Computed values

hydroxylated α-cristobalite SiO2(101) (single silanols, 4.9 OH/nm²), band of the bend of CH bonded to two C and Ru (the 2nd highest in wavenumber of 5 such; one mode per cell) at the reacting site before the step O-Ru(C5H5)* + H2O → O-Ru(OH)* + CpH (earlier: RuCp2 binds at O-H and loses Cp as CpH), 1.6 nm² cell
functional: DFT-PBEsol
remark: not checked against measurements
infrared intensity per cell for polarization perpendicular to the surface: 0.0 km/mol